{"formula": "hexagonal MoP (11-20)", "case": "slab thickness = 9.7 Å", "xc": "RPBE", "density of states N(E) averaged over approximately E_F ± 0.2 eV [states/eV per atom]": 0.885}
{"formula": "InBi", "sg": "P4/nmm", "case": "(100) surface, 7.4 Å film", "xc": "DFT-PBE", "remark": "doubtful", "density of states N(E) averaged over approximately E_F ± 0.2 eV [states/eV per atom]": 0.571}
{"formula": "indium aluminum arsenide In2Al3As5", "sg": "R3m, no. 160", "case": "(11-20)-oriented surface, slab thickness = 6.2 Å", "xc": "MACE-MPA-0 (machine-learned potential)", "specific surface energy [J m⁻²]": 0.53}
{"formula": "CsPbBrCl2 perovskite", "sg": "P4/mmm, no. 123", "xc": "DFT-PBEsol", "remark": "doubtful: the cell and its end members may not have kept one structure", "mixing energy relative to CsPbBr3 and CsPbCl3 in the Pm-3m structure [meV/atom]": 1.626}
{"formula": "Be4La2YScO10", "sg": "P1", "xc": "DFT-PBEsol", "atomic volume [Å³/atom]": 10.7}
{"formula": "RbAuBr3", "sg": "C2/m", "xc": "DFT-PBE", "a-axis length [Å]": 12.92, "length of lattice vector b [Å]": 7.491, "cell length c [Å]": 8.507, "crystal density [g cm⁻³]": 4.743, "mean NN distance [Å]": 2.699, "∠(a, c) of the conventional cell [degrees]": 117.4}
{"formula": "TiZrCN", "sg": "P4/mmm, no. 123", "xc": "DFT-PBEsol", "atomic volume [Å³/atom]": 11.1}
{"formula": "tantalum tin selenide TaSnSe4", "sg": "P2/m, no. 10", "case": "atomically thin sheet, 1 layer thick", "xc": "optB86b-vdW", "density of states N(E) averaged over approximately E_F ± 0.2 eV [states/eV per atom]": 0.428}
{"formula": "L12-ordered Au3Ag", "case": "neutral antisite gold on the silver sublattice (AuAg), supercell of 32 atoms, under silver-rich conditions", "xc": "PET-OMat-S (machine-learned potential)", "E_form [eV]": 0.30}
{"formula": "wolframite InTaO4", "case": "neutral antisite indium on the tantalum sublattice (InTa), supercell of 24 atoms", "xc": "DFT-PBEsol", "mean radial displacement of the defect's first coordination shell (positive outward) [Å]": 0.135, "largest atomic shift in the host crystal [Å]": 0.206}
{"formula": "PtPdSi", "sg": "C2/m", "case": "(100) surface, 9.8 Å film", "xc": "DFT-PBEsol", "mean NN distance [Å]": 2.399, "slab thickness d between the centres of the outermost atoms [Å]": 7.781, "min. internuclear distance [Å]": 2.348}
{"formula": "TiNbGe2", "sg": "Cmmm", "case": "(010) surface, 9.4 Å film", "xc": "DFT-PBE", "density of states N(E) averaged over approximately E_F ± 0.2 eV [states/eV per atom]": 0.670}